DFT results

BaLaIn in P4/nmm by r²SCAN → μ0M 0.016 T, spin polarization at EF 43 %
K2InPuCl6 in P21/c, #14 by r²SCAN+U → μ0M 0.18 T
KNiIrCl6 in P312 by r²SCAN+U+rVV10 → μ0M 0.10 T
GdYI6 in C2, #5 by r²SCAN+rVV10 → μ0M 0.24 T